{"formula": "amorphous InGaZnO4 (cooled at 270 K/ps)", "case": "Zn atom (bonded to 4 O; 3.66 Å from the defect) at interstitial H (charge +1; as a hydroxyl; nearest metals Ga at 2.3 Å, Ga at 2.5 Å, In at 3.2 Å, Ga at 3.4 Å and In at 3.5 Å)", "xc": "r2SCAN", "remark": "not checked against measurements; a learned potential made the glass; includes a lasting rearrangement of the glass; without the cell's charged background, about 0.2 eV higher per unit of positive charge; with the core hole its sign may differ", "Zn 1s BE shift (initial state only) vs. mean Zn BE of the defect-free film [eV]": 0.31, "initial-state zinc 1s core-electron binding energy minus that of the same atom without the defect [eV]": -0.11}